At the r2SCAN on r2SCAN+rVV10 geometries level, a C atom (bonded to 3 H and C; one of 3 alike) of intact adsorbed tBuOH on clean Mo(110) (coverage 0.89 per nm²) shows a Bader charge on C in the ground state of -0.03 e, an atoms-in-molecules (AIM) charge on C with the core vacancy present and its charge counted of -1.13 e, an adsorbate Bader electron gain in the core-hole state (overstates charge transfer) of 0.42 and a spread of the C 1s initial-state shifts across like atoms (highest minus lowest) of 0.11 eV.
At the HSE06 on r2SCAN+rVV10 geometries level, HfS2 (P-3m1) with 11.1% Nb substitution for Hf (1.7×10²¹ cm⁻³) (bulk layered crystal, periodic array of neutral dopants, at the undoped r2SCAN+rVV10 lattice, no spin-orbit coupling) (remark: not checked against measurements; its carriers are neither clearly free nor bound) shows a theoretical mean energy of the second-lowest spin-majority Nb d level within the gap, measured from the valence-band maximum of 1.48 eV, a theoretical bottom of the second-lowest majority-spin Nb d level in the gap (above the valence band edge) of 1.48 eV, a theoretical top of the second-lowest majority-spin Nb d level in the gap (above the valence band edge) of 1.48 eV, a filling of the second-lowest in-gap Nb d level (majority spin) of 0.0 % and a share on Nb of the second-lowest majority-spin Nb d level in the gap of 64 %.
At the HSE level, the Mn(Ga)-B(Ga) associate in wurtzite gallium nitride (charge +1, spin 3/2, about C1 symmetry, nucleus: Ga with 4 N at 1.93 to 2.00 Å, 3.11 Å from the atom with the most spin) (remark: the isotropic part lacks core polarization) shows a Fermi contact term for ⁶⁹Ga of 20.3 MHz and a b(⁶⁹Ga) (axial hf term, A∥ = a + 2b) of 1.34 MHz.
According to PBEsol ΔSCF on r2SCAN+rVV10 geometries, a surface Cl atom (bonded to Zn of the adsorbate; 2.7 Å above the adsorbate-free surface's top heavy atom) beside reacted ZnMe2 (split into CH3ClZn (with Cl from the slab, with no bond to the surface) and CH3 (on Si)) on Si(100)-(2×1):Cl with Cl–Si–Si–Cl dimers (coverage 0.85 per nm²) (remark: its lab check passed, but had no case like this; other products may be lower) has a Cl 2p3/2 core ionization energy (relative to the vacuum level of the surface with no adsorbate, calibrated using one experimental peak) of 204.21 eV.
At the LAK ΔSCF on r2SCAN geometries level, an O atom (neighbours In at 2.06 Å (which has 4 O), In at 2.15 Å (6 O), In at 2.29 Å (6 O); 2.64 Å from the defect) at interstitial H (charge -1; as H on metal; nearest metals Zn at 1.8 Å, In at 2.0 Å, In at 2.1 Å, Zn at 2.9 Å and Zn at 2.9 Å) in non-crystalline In-Zn oxide of metal composition In:Zn = 1:2 (remark: not checked against measurements; a learned potential made the glass; usually not the lowest form at this charge; includes a lasting rearrangement of the glass; without the cell's charged background, about 0.2 eV higher per unit of positive charge) shows an O 1s core-level shift (CLS) from the mean O binding energy in the pristine film of -0.76 eV.
According to rev-vdW-DF2, MoOBr adsorbed on Si-terminated Mo3Si(110) precovered with 11.8 O per nm² (1.35 nm² cell) (remark: the surface itself rearranges; the layer rearranges into a higher form than its reference, and a lower one may exist; the layer has a lower arrangement that the search missed) has a net adsorbate charge (Bader partitioning of the electron density) of -0.96 e, an adsorption-induced work function shift Δφ of -0.07 eV and a top harmonic vibrational frequency of the adsorbed species of 636 cm⁻¹.
At the PBE0-D3(BJ)/SMD//B3LYP-D4 with no outer waters level, the binding of C3H3N2⁻ to [Ag(C3H4N2)(OH)] in water to give [Ag(C3H3N2)2]⁻ and H2O (ligand, in any protonation state: pyrazole) (remark: the same calculation in ωB97M-V/SMD missed its lab check; the method's mean absolute error on like measurements is 10.0 log units) shows a log10 of the association constant at 25 °C of 10.4.
According to HSE06 at r2SCAN's lattice, the O(i)-Al(Ga) associate in IGZO [P2/m] (Ga and Zn ordered in rows, charge -2, C1 symmetry, local vibrational mode: the 3rd highest of 3 found about its light atoms) (remark: its lab check passed, but had no case like this; the structure may be metastable in r2SCAN; may lie within the host's longitudinal optical band) has a harm. freq. of 707 cm⁻¹.
At the RPBE//r2SCAN+rVV10 level, the reaction La* + 3 HCl(g) + 2 CO(g) → La vacancy holding 3 H + LaCl3(CO)2(g) at a top La atom (originally bonded to 6 O) on hexagonal La2O3(0001) with no adsorbed species (1.20 nm² cell) (remark: not checked against measurements; the last uptake includes an O atom's return to its site) shows an overall energy of reaction per atom etched of -2.27 eV.
At the LAK on r2SCAN geometries level, a Zn atom (bonded to 4 O; 3.89 Å from the defect) at interstitial H (charge -1; as H on metal; nearest metals Zn at 1.7 Å, In at 2.0 Å, Zn at 2.8 Å, In at 3.3 Å and Zn at 3.4 Å) in amorphous In-Ga-Zn oxide (In:Ga:Zn = 1:1:4) (remark: such values missed their lab check; a learned potential made the glass; usually not the lowest form at this charge) shows a ⁶⁷Zn quadrupole coupling constant (C_Q) of 21.6 MHz.
According to rev-vdW-DF2//r2SCAN+rVV10, the reaction La* + 3 Cl* + 2 H2(g) → La vacancy + LaH2Cl(g) + 2 HCl(g) at a top La atom (originally bonded to 8 Cl) on LaCl3(10-10) (1.96 nm² cell) (remark: r2SCAN+rVV10 missed its lab check on which materials etch) has an overall energy of reaction per atom etched of 9.37 eV.
According to HSE06 ΔSCF on r2SCAN geometries, the Zn(Al)-Ge(Al) associate in wurtzite aluminum nitride (charge 0, atom: Zn with 4 N at 2.00 to 2.06 Å, part of the defect) (remark: such values missed their lab check, which had only other elements) has a Zn 2p core-level shift with respect to Zn_Al in the -1 charge state of 0.57 eV.
At the RPBE on rescaled r2SCAN geometries level, F bound to the N vacancy in divanadium nitride [P-31m] (the lowest of the inequivalent N sites) (remark: not checked against measurements) shows a common logarithm of the vacancy content per matrix atom that puts half of the F in F–vacancy complexes at 100 °C of -16.0, a common logarithm of the vacancy content per matrix atom that puts half of the F in F–vacancy complexes at 400 °C of -9.2 and a common logarithm of the vacancy content per matrix atom that puts half of the F in F–vacancy complexes at 800 °C of -6.0.
At the DD-r2SCAN level, the point defect Sn(P) in zincblende gallium phosphide (in its lowest form at each charge) (remark: not checked against measurements) shows a defect relaxation volume in charge state -1 at E_F = E_VBM of 15.3 Å3, a relaxation volume for q = -1, E_F at the CBM of 18.2 Å3, a sensitivity of the defect formation energy to biaxial tensile strain in the (001) plane, charge state -1, electron chemical potential at the VBM of -99 meV/% and a dE^f/dε under [110] uniaxial tension, charge state -1, E_F = E_V of -49 meV/%.
At the HISS level, N_i near the SiO2/Si3N4 interface (3.1 Å into the amorphous Si3N4 from interface 1, bonded to 1 N + 2 Si at charge +1, bonded to 3 Si at charge -3) (remark: one site in one model; shallow levels aren't counted) shows a preferred charge state for a Fermi level at the valence band top of amorphous Si3N4 of 1 e and a stable charge state at the CBM of amorphous Si3N4 of -3 e.
At the r²SCAN level, an O vacancy near the interface of SiO2 on the polar faces of Al0.25Ga0.75N (5.9 Å into the amorphous SiO2 from interface 1, the metal face, (0001), of Al0.25Ga0.75N against SiO2, total charge 0, reaction: among the atoms of Si-Si + H2, a step that breaks H-H and forms Si-H and Si-H) (remark: one path at one site in one model; may include a change elsewhere in the stack; not checked against measurements) shows a FS energy referenced to the separated reactants, neutral site and gas-phase H2 of -2.69 eV.
At the HSE level, the point defect Ba(Ga) in luzonite-type Ga0.75Al0.25As (an ordered alloy, with the pure elements as reservoirs) (remark: not checked against measurements) shows a formation energy for E_F in the middle of the band gap of 1.68 eV, a stable charge state q at midgap E_F of -1 e, a formation energy in the +1 charge state with the Fermi level at the valence band maximum of 1.63 eV, a formation energy in the 0 charge state with the Fermi level at the valence band maximum of 1.85 eV and a formation energy in the -1 charge state with the Fermi level at the valence band maximum of 2.51 eV.
According to optB88-vdW//rev-vdW-DF2, CHCHCCHCCH on the (100) surface of iridium (remark: the same calculation in rev-vdW-DF2 missed its lab check) has a reaction energy of formation from gaseous CH4 and gaseous H2 of 4.67 eV.
At the HSE06 on r2SCAN geometries level, an O atom (bonded to 2 In and 1 Ga at 1.83 to 2.33 Å) in non-crystalline In-Ga oxide of metal composition In:Ga = 2:1 (defect-free, quenched sample 7) (remark: such values missed their lab check; a learned potential made the glass) shows a ¹⁷O quadrupole coupling constant (C_Q) of -3.39 MHz.
At the r2SCAN+rVV10 on rescaled r2SCAN geometries level, interstitial Cl in Nb2N [P-31m] (Cl takes a site of N and pushes that atom out, under 1 bar of Cl2, if no compound forms) (remark: not checked against measurements; the lowest interstitial has a host atom off its site, which may take a high barrier to reach; in the undisturbed crystal it would dissolve less, bind to vacancies more strongly and perhaps move faster) shows a log10 of the chlorine solubility (atoms per host atom) at 100 °C of -52.7, a log10 of the chlorine solubility (atoms per host atom) at 400 °C of -31.4 and a log10 of the chlorine solubility (atoms per host atom) at 800 °C of -21.4.
According to r²SCAN, interstitial H near the interface of Al2O3 on Si(001) (7.9 Å into the Si from interface 2, the lower (001) face of Si against Al2O3, bonded to 2 Si at charge +1, bonded to 1 Si at charge -1) (remark: one site in one model; its depth differs with its charge; the same calculation in HSE06 missed its lab check) has a trap energy E_T − E_V for the +1/-1 transition, referenced to the Si valence band of 0.55 eV.
According to HSE06 on r2SCAN+rVV10 geometries, Ca-doped antipolar orthorhombic Pbca HfO2 with 6.25% Ca on the cation sites and 3.12% charge-compensating O vacancies on the O sites (clamped to the polar phase's (111) plane at +2% biaxial strain, in its own lowest orientation, one quasi-random Hf30Ca2O62 cell) (remark: not checked against measurements) has a highest occupied electronic level measured from that of the polar Pca2_1 film, with energies lined up at the anions of -0.06 eV and a conduction-band-minimum shift from the polar Pca21 film's value, anion-aligned of 0.02 eV.
According to r²SCAN, Va(N)-mediated In(N) diffusion in TaTiN2 [I41/amd] (an ordered alloy) (remark: this method missed its lab check; diffusion in real samples may be far faster) has a diffusion activation energy at the equilibrium vacancy concentration, N2 reference of 3.58 eV.
At the r2SCAN+rVV10 level, Si0.5Ge0.5(100) with the buckled-dimer p(2×2) reconstruction, originally bare, with an adsorbed O density of 0.8 atoms nm⁻² (1.23 nm² cell) (remark: a rebuilt layer, which a real surface needn't reach; from a provisional projection; one random arrangement of the alloy) shows a mean O-Si ICOHP for added oxygen bonded to 2 Si of -7.99 eV and an ICOBI bond index of the O–Si bonds, averaged over added O with Si coordination number 2 of 0.78.
According to ωB97M-V/SMD//B3LYP-D4, aqueous H2O2 oxidation, with NH3 participating, of the Ge–Si bond in a cluster mimicking SiGe (GeH(SiH3)2-SiH3) (3 further explicit waters, etchant at 1 mol/L, its parts already together, multistep oxidation) (remark: this method missed its lab check) has a free energy of the pre-reaction complex with respect to the isolated reactants at 25 °C of 32.4 kJ/mol, a Gibbs free energy change at 25 °C from the separated reactants to transition state 1 (Si-O bond-forming step) of 60.5 kJ/mol, a Gibbs free energy of the intermediate (bond intact) relative to the separated reactants at 25 °C of 52.2 kJ/mol, a Gibbs energy of the second transition state relative to the separated reactants (Ge-O forms, Ge-Si breaks, O-O breaks and 2 H transfers, 25 °C) of 77.7 kJ/mol and a ΔG of the product complex vs. separated reactants (25 °C) of -380.7 kJ/mol.
At the optB88-vdW//rev-vdW-DF2 level, RuCl2(CO)3 adsorbed on Ru(0001) precovered with 15.7 Zn per nm² (1.02 nm² cell) (remark: the same calculation in rev-vdW-DF2 missed its lab check on clean surfaces; it may split as it lands; an adsorbed state may be short-lived) shows a ΔE_ads relative to the clean surface (positive = weaker adsorption) of 2.44 eV.
According to GGA-PBEsol, the zinc impurity atom on the (111) facet of copper [Fm-3m] (unreconstructed, with the B step (close-packed, with a triangular microfacet), on the vicinal (332) surface with terraces 11.7 Å wide, one Zn per 7.6 Å of step, with Zn in place of a top-layer Cu atom at the step's foot) (remark: converged only to about 0.04 eV) has a work function minus that of the bare surface of 0.05 eV.
At the r2SCAN with half a core hole level, an O atom (neighbours Zn at 2.07 Å (which has 4 O), In at 2.10 Å (5 O), In at 2.27 Å (4 O), In at 2.29 Å (6 O); 1.7 Å from the defect) at an O vacancy (charge +2; the missing O was bonded to 2 In and 2 Zn; nearest metals In at 2.0 Å, In at 2.2 Å, Zn at 2.6 Å, Zn at 2.9 Å and Zn at 3.1 Å) in amorphous 3:1:1 indium-gallium-zinc oxide (1 eV broadening, energy scale calibrated to ZnO's measured peak) (remark: not checked against measurements; a learned potential made the glass; includes a lasting rearrangement of the glass) shows a X-ray absorption cross-section σ at O K-edge peak 1 of 3 of 1.11 Mb, an O K-edge absorption cross section at the 2nd of 3 peaks of 0.79 Mb and an O K-edge XANES peak cross-section (peak 3 of 3) of 0.51 Mb.
According to r2SCAN+rVV10, the ligand transfer O* + SOBr2 → O-SOBr* + Br*, which hands Br to a top Zn atom (originally bonded to 3 O) on wurtzite-type ZnO(10-10), clean surface (1.34 nm² cell) (remark: other bonds change too; the saddle covers only a later part of the step) has an atomic charge of the reacting Zn atom at the transition state from Bader analysis of 1.26 e, an atomic charge of the reacting O atom at the transition state from Bader analysis of -1.33 e, an atomic charge of the reacting S atom at the transition state from Bader analysis of 2.30 e and an atomic charge of the reacting Br atom at the transition state from Bader analysis of -0.47 e.
According to r²SCAN, an O atom (bonded to 2 In and 1 Ga; 2.77 Å from the defect) at an O vacancy holding two H (charge 0; as two H on metals; the missing O was bonded to 3 Ga; nearest metals Ga at 2.0 Å, Ga at 2.1 Å, Ga at 2.5 Å, Ga at 3.4 Å and In at 3.5 Å) in non-crystalline In-Ga oxide of metal composition In:Ga = 1:5 (remark: such values missed their lab check; a learned potential made the glass; the sign means little, as η is near 1) has a ¹⁷O quadrupole coupling constant (C_Q) of 4.98 MHz and a quadrupolar asymmetry parameter η_Q of 0.98.
According to RPBE on r2SCAN geometries, an extra Ge atom in amorphous ZrB2 (relaxed from the largest voids, mean over sites) (remark: the same calculation in r2SCAN missed its lab check; a learned potential made the glass; single hops understate the barrier to diffusion) has a minimum single-hop barrier of 1.74 eV and an E_sol(TS) of the lowest-barrier hop, ref. bulk Ge of 2.70 eV.
At the r²SCAN level, missing O atom near the interface of amorphous La2O3 with amorphous HfO2 (0.4 Å into the amorphous La2O3 from interface 2, at a site bonded to 1 Hf + 3 La, Fermi level at the VBM of amorphous La2O3, against O2 molecules) (remark: one site in one model; not checked against measurements) shows a formation energy, charge state +1 of 3.51 eV and a formation energy, charge state 0 of 6.65 eV.